Simulation summary

PBEsol on r²SCAN+rVV10 geometries gives a substrate-free HfO<sub>2</sub> film with a thickness of 6 cation layers, cut parallel to the (111) plane of the polar Pca21 crystal (polar axis c, 1×2 cell, with 2 × (OH⁻ added on the positive face and H⁺ added on the negative face), doped with 2 La for Hf and 1 O vacancy per 90 Å² cell, dopants in the outermost cation layer at the polarization's positive face) (remark: the same calculation in r2SCAN+rVV10 missed its lab check) a seg. energy w.r.t. mid-film (negative means favorable) of -2.151 eV per La.
r²SCAN on r²SCAN+rVV10 geometries predicts that a free-standing (111) film of 6 cation layers cut from monoclinic (P21/c) Hf0.5Zr0.5O2 (Hf and Zr in alternate planes, bare, doped with 2 La for Hf and 1 O vacancy per 49 Å² cell, dopants in the outermost cation layer) (remark: the same calculation in r2SCAN+rVV10 missed its lab check) has a seg. energy w.r.t. mid-film (negative means favorable) of -1.597 eV per La.
one-shot HSE06 on r²SCAN+rVV10 orbitals and geometries gives an unsupported ultrathin film of rutile-phase TiO<sub>2</sub> (P42/mnm) consisting of 6 cation planes parallel to (110) (2×1 cell, bare, doped with 1 La for Ti and 1 interstitial H per 38 Å² cell, dopants in the outermost cation layer) (remark: the same calculation in r2SCAN+rVV10 missed its lab check) a seg. energy w.r.t. mid-film (negative means favorable) of -1.515 eV per La.
PBEsol on r²SCAN+rVV10 geometries predicts that an isolated slab with 6 metal-atom layers built from bulk P21/c ZrO<sub>2</sub> in the (-111) orientation (with 2 H2O taken up on each face, doped with 1 La for Zr and 1 interstitial H per 44 Å² cell, dopants in the second cation layer) (remark: the same calculation in r2SCAN+rVV10 missed its lab check) has a seg. energy w.r.t. mid-film (negative means favorable) of -0.157 eV per La.